Simulation summary

Within r2SCAN + T-matrix, nickel at an interstitial site (Ni_i) in α-aluminum(III) oxide (+2 charge state with 2 unpaired e⁻) (remark: not checked against measurements; the defect's scattering is probably a little low; a charged defect's resonance can depend on the cell's size; leaves out scattering by the defect's spin or reorientation) is found to have a lowest resonant phonon-scattering frequency (sharp or broad, from the scattering phase shifts) of 6.1 THz.
Mo at the coincidence interface of Cu(111) with Ru(0001) (one solute atom per 0.72 nm², matched at 13:12 surface cells, rotated by 16.1°, Ru strained by -2.7% and -2.7%) was studied in r2SCAN (remark: this method missed its lab check; an idealized interface, with no sites tried inside the Ru; the conductor would break within itself first), where its Rice-Wang change in the work of separation per solute atom (negative if embrittling) (solute on the Cu fracture surface) equals 1.08 eV and its change in the work of separation per area (solute on the Cu fracture surface) equals 0.24 J/m².